DFT results

Task: estimate the HSE06 result for a random mixed crystal of CuIn0.1Sc0.9O2 (R-3m, rhombohedral).
Answer: computed band gap including spin-orbit coupling 3.61 eV, computed minimum direct band gap 3.72 eV and computed band gap bowing parameter 2.55 eV